## orthorhombic VTaTi2Si4 (space group #47), ε_[100] = -1.2%, uniaxial
GGA-PBEsol results
maximum distance from Ta to its first-shell neighbors: 2.889 angstrom
⟨ε⊥⟩: 0.450 %

## monoclinic VTiTa2C4 (space group #10), (010) plane strained biaxially by -2%
GGA-PBEsol results
maximum distance from Ta to its first-shell neighbors: 2.195 angstrom
perpendicular strain ε⊥ along the (010) normal: 1.232 %

## orthorhombic TiTa2HfSi4 (space group #47), 10 GPa
GGA-PBEsol results
maximum distance from Ta to its first-shell neighbors: 2.952 angstrom
volumetric change: -5.419 %

## orthorhombic TaScO4 (space group #65), (100) plane strained biaxially by -2%
GGA-PBEsol results
maximum distance from Ta to its first-shell neighbors: 1.989 angstrom
perpendicular strain ε⊥ along the (100) normal: 0.739 %

## orthorhombic Ta2O5 (space group #59), (001) plane strained biaxially by +0.75%
GGA-PBEsol results
maximum distance from Ta to its first-shell neighbors: 2.211 angstrom
perpendicular strain ε⊥ along the (001) normal: -0.113 %

## orthorhombic TaScB2 (space group #31), ε_[010] = +0.75%, uniaxial
GGA-PBEsol results
maximum distance from Ta to its first-shell neighbors: 2.614 angstrom
⟨ε⊥⟩: -0.149 %

## TiTaGe4 (space group F222), +1% biaxial strain in the (100) plane
GGA-PBE results
maximum distance from Ta to its first-shell neighbors: 2.941 angstrom
perpendicular strain ε⊥ along the (100) normal: -0.568 %

## orthorhombic ordered Ta0.75Nb0.25S2 (space group #25), (010) plane strained biaxially by +0.5%
PBE+D3(BJ) results
maximum distance from Ta to its first-shell neighbors: 2.479 angstrom
perpendicular strain ε⊥ along the (010) normal: -0.201 %

## monoclinic TaLi5O5 (space group #12), ε_[100] = -1.6%, uniaxial
GGA-PBE results
maximum distance from Ta to its first-shell neighbors: 2.020 angstrom
⟨ε⊥⟩: 0.272 %

## monoclinic ordered Ta0.5Nb0.5P (space group #7), (001) plane strained biaxially by -2%
GGA-PBEsol results
maximum distance from Ta to its first-shell neighbors: 2.505 angstrom
perpendicular strain ε⊥ along the (001) normal: 1.901 %

## orthorhombic Ti2TaZrSi4 (space group #25), 12 GPa
GGA-PBEsol results
maximum distance from Ta to its first-shell neighbors: 2.909 angstrom
volumetric change: -7.792 %

## TaNb3C4 (space group C2/m), at 4.5 GPa
r²SCAN results
maximum distance from Ta to its first-shell neighbors: 2.217 angstrom
volumetric change: -1.361 %

## monoclinic Ta3HfC4 (space group #12), (100) plane strained biaxially by +2%
r²SCAN results
maximum distance from Ta to its first-shell neighbors: 2.283 angstrom
perpendicular strain ε⊥ along the (100) normal: -1.250 %

## orthorhombic NbTaO5 (space group #63), 4 GPa
GGA-PBE results
maximum distance from Ta to its first-shell neighbors: 1.958 angstrom
volumetric change: -4.377 %

## orthorhombic Al4TaTi (space group #38), (010) plane strained biaxially by -2%
GGA-PBE results
maximum distance from Ta to its first-shell neighbors: 3.024 angstrom
perpendicular strain ε⊥ along the (010) normal: 1.451 %

## orthorhombic NbTa2C3 (space group #71), ε_[100] = -1.2%, uniaxial
GGA-PBEsol results
maximum distance from Ta to its first-shell neighbors: 2.226 angstrom
⟨ε⊥⟩: 0.303 %

## orthorhombic Nb2TaC3 (space group #71)
r²SCAN results
maximum distance from Ta to its first-shell neighbors: 2.239 angstrom